First-principles data

La2Ni2O5 in C2/c by r2SCAN meta-GGA -> calculated widest gap near the Fermi level 0.626 eV, calculated gap between filled and empty levels 0.626 eV
Ge7S2Te5 in Cm, neutral S-on-Te antisite (site 1 of 5), 56-atom cell by DFT-LDA -> calculated widest gap near the Fermi level 0.437 eV, calculated gap between filled and empty levels 0.437 eV
CdIn4O8Zn in C2/m, neutral vacancy on the indium sublattice (6-fold site), calculated in a cell of 28 atoms by r2SCAN+rVV10 -> calculated widest gap near the Fermi level 0.588 eV, calculated gap between filled and empty levels 0.000 eV
Ag2Se3Si in P2_1/c by PBE0 -> calculated widest gap near the Fermi level 2.386 eV, calculated gap between filled and empty levels 2.386 eV